First-principles data

compound, space group, case, functional, remark, result
organosilicate glass (SiCOH) with one methyl group to three Si (modelled as Si30C10O55H30), -, "reaction Si-CH3 + H2O → Si-OH + CH4 of one molecule with one Si-CH3 bond, at one 1.83 Å bond picked as typical, with the attacked Si bonded to 3 O and 1 C, and the leaving C to 3 H and 1 Si at angles of 110°, 111° and 111° to the bond, at the transition state", r²SCAN+rVV10, the glass is a bond-switching model, "imaginary frequency (rest of the glass fixed) 1102 cm⁻¹; distance between the attacked Si and the leaving C 2.16 angstrom; distance between the attacked Si and the O of the molecule 1.85 angstrom; O–H distance (O from the molecule, H the transferred atom) 1.26 angstrom; distance between the leaving C and the transferred H 1.35 angstrom"
amorphous In-Ga-Zn oxide (In:Ga:Zn = 2:1:1), -, "O atom (bonded to 2 In and 2 Zn; 3.63 Å from the defect) at an O vacancy (charge 0; the missing O was bonded to 2 In and 2 Zn; nearest metals In at 1.3 Å, In at 1.8 Å, Zn at 2.3 Å, Zn at 2.7 Å and Ga at 3.5 Å)", HSE06 on r²SCAN geometries, such values missed their lab check; a learned potential made the glass; includes a lasting rearrangement of the glass, nuclear quadrupole coupling constant C_Q of ¹⁷O -1.91 MHz
the aqueous cleavage of the Si-O bond of Si(OH)3-OTi(OH)3 (a cluster model of a silicate of Ti) by water (helped by H3PO4), -, "3 further explicit waters, etchant at 1 mol/L, associative path", PBE0-D3(BJ)/SMD//B3LYP-D4, "this method missed its lab check; the metal has fewer neighbors than in many solids, so may react far more easily than its film; the metal may hold too few waters; forms with a further bridge, which can be much lower, were left out", "activation free energy at 25 °C (largest rise from the reactants or any earlier minimum) 79.1 kJ mol⁻¹; log10 k (Eyring, per bond, k in s⁻¹, 25 °C, 1 M etchant) -1.1"
the reaction CH2NC* → CHNC* + H* on Mo(111), -, -, r²SCAN+rVV10//rev-vdW-DF2, the same calculation in rev-vdW-DF2 missed its lab check, activation energy (E_a) relative to the adsorbed reactant state 0.38 eV
wurtzite GaN, P63mc, "interstitial Ir, charge +1, atom: Ga with 3 N at 1.88 to 2.12 Å and 1 Ir at 2.29 Å, 2.3 Å from the defect", r2SCAN, -, net Bader charge on Ga in the ground state 1.43 e; shift in the QTAIM atomic charge of Ga from its value in the defect-free crystal -0.18 e
α-cristobalite SiO2(101) surface with a single-silanol density of 4.9 nm⁻², -, "reaction O-H* + ZrCl4 → O-ZrCl3* + HCl (first ligand exchange), 1.63 nm² cell", RPBE//r²SCAN+rVV10, not checked against measurements, "adsorption energy before reaction, E(adsorbed) − E(separated) 0.19 eV; reaction energy with both reactants and products at infinite separation 0.43 eV; E_rxn at the most stable site found (separated products vs. separated reactants) 0.16 eV; reaction energy from separated reactants to adsorbed products, before desorption 0.55 eV; desorption energy of the volatile product -0.12 eV"
alpha-Ga2O3, "R-3c, No. 167", "Y atom occupying a Ga lattice site, neutral, 1e20 defects/cm³, averaged over directions", HSE06 (partly with r²SCAN force constants) + T-matrix and Boltzmann transport, the same calculation in r2SCAN missed its lab check, lattice contribution to thermal conductivity at 300 K including boundary scattering with L_b = 20 nm 5.31 W m-1 K-1; lattice contribution to thermal conductivity at 300 K including boundary scattering with L_b = 100 nm 7.82 W m-1 K-1; lattice contribution to thermal conductivity at 300 K including boundary scattering with L_b = 1000 nm 11.2 W m-1 K-1
amorphous InGaZnO4, -, "O atom (bonded to 2 In, 1 Ga and 1 Zn; 2.73 Å from the defect) at interstitial H (charge -1; as H on metal; nearest metals Zn at 1.7 Å, In at 1.8 Å, Zn at 2.8 Å, In at 2.8 Å and Ga at 2.9 Å)", HSE06 on r²SCAN geometries, such values missed their lab check; a learned potential made the glass; usually not the lowest form at this charge, nuclear quadrupole coupling constant C_Q of ¹⁷O -1.86 MHz